Q: What does r²SCAN+U+rVV10 give for CrVTeBr3 (space group Pm)?
A: The energy above competing phases is 56 meV/atom.